Calculated properties

PuSBr (space group Pmmn)
functional: r2SCAN+rVV10
calculated SOC-corrected band gap: 0.62 eV

PdIr2F9 (space group P321, No. 150)
functional: r2SCAN meta-GGA
calculated SOC-corrected band gap: 0.05 eV

TmBi2O4I (space group P4/mmm, No. 123)
functional: HSE06 hybrid DFT
remark: 4f levels left out
calculated SOC-corrected band gap: 1.79 eV
calculated lowest direct energy gap with spin–orbit effects: 2.05 eV

K3TmBi2S6 (space group C2/m, No. 12)
functional: HSE06 hybrid DFT
remark: 4f levels left out
calculated SOC-corrected band gap: 2.19 eV
calculated lowest direct energy gap with spin–orbit effects: 2.21 eV

Ca2YbRuO6 (space group P2_1/c, No. 14)
functional: r2SCAN meta-GGA
calculated SOC-corrected band gap: 0.62 eV

Na2BiSbO4 (space group C2)
functional: HSE06 hybrid DFT
calculated SOC-corrected band gap: 1.92 eV
calculated lowest direct energy gap with spin–orbit effects: 1.97 eV

CsCaNpCl6 (space group P-31c, No. 163)
functional: r2SCAN+rVV10
calculated SOC-corrected band gap: 1.82 eV

Sr2CaPuO6 (space group P2_1/c, No. 14)
functional: r2SCAN meta-GGA
calculated SOC-corrected band gap: 1.35 eV

platinum(IV) selenide (space group R-3m, No. 166)
functional: GW (G0W0@HSE06)
calculated SOC-corrected band gap: 0.53 eV
expt.: PtSe2 (1T, P-3m1): band gap 0.62 eV (film, bilayer, scanning tunneling spectroscopy)

Ra2PuS6 (space group P4_2/nmc, No. 137)
functional: r2SCAN+rVV10
calculated SOC-corrected band gap: 0.73 eV

Rb2PuSnSe4 (space group P2/m, No. 10)
functional: r2SCAN+rVV10
calculated SOC-corrected band gap: 0.15 eV

LaxBi1−xVO4 (x = 0.875) (space group I4_1/amd, No. 141), randomly mixed alloy
functional: HSE06 hybrid DFT
calculated SOC-corrected band gap: 4.54 eV